Calculated properties

| Compound | Symmetry | Case | Functional | Bond distance r_Al–As (bond with the largest elongation, shear strain 0%) [Å] | Bond distance r_Al–As (bond with the largest elongation, shear strain 1.4%) [Å] | Bond distance r_Al–As (bond with the largest elongation, shear strain 3.5%) [Å] | Bond distance r_Al–As (bond with the largest elongation, shear strain 7%) [Å] | Bond distance r_Al–As (bond with the largest elongation, shear strain 10.5%) [Å] | Bond distance r_Al–As (bond with the largest elongation, shear strain 14%) [Å] |
|---|---|---|---|---|---|---|---|---|---|
| aluminium arsenide (AlAs) | No. 216 | (111)[11̄0] shear loading, all other σij = 0 | r²SCAN | 2.457 | 2.458 | 2.458 | 2.462 | 2.467 | 2.473 |